r2SCAN+rVV10 run on monoclinic Br2CaI2Sr (C2/m, No. 12) finished: energy cost of exfoliation per unit area (ΔE_exf) = 8.8 meV Å⁻², E_exfoliation = 51 meV atom⁻¹, exfoliation energy for a more favorable stacking order = 9.6 meV Å⁻², IE (monolayer) = 7.27 eV